PBEsol run on CrAl15C12 [R3m, no. 160] finished: density = 3.11 g/cm³, energy above competing phases = 87 meV/atom, states at Fermi level = 0.12 per eV per atom
PBEsol+DMFT at 600 K with a fixed double counting, paramagnetic run on Fe3Si4B [I4/mcm, no. 140], double counting: fixed, bands: pbesol, kelvin: 600 finished: paramagnet's gap by DMFT = 0.0 eV, mass enhancement by DMFT = 1.38, electronic heat capacity coefficient γ by DMFT, per formula unit = 20.5 mJ/(mol K²), paramagnet's largest lasting local moment along one axis by DMFT = 0.28 μB, largest instantaneous local moment along one axis by DMFT = 1.67 μB
r²SCAN run on Na2Pb [Cmcm] finished: energy of formation = -0.2 eV per atom
r²SCAN run on Hf2Ag3B3 [Cmcm, no. 63] finished: volume = 13 Å³ per atom
HSE06 run on Pt2SeS [P-4m2] finished: computed band gap = 1.4 eV
r2SCAN+U run on Cu3Ti2Ta2O12 [C2/m, no. 12] finished: bulk modulus = 233 GPa
r²SCAN run on InTa3N6 [Pna2_1, no. 33] finished: energy of formation = -0.9 eV per atom
PBEsol run on CrFe5C3 [P2/m] finished: bulk modulus = 250 GPa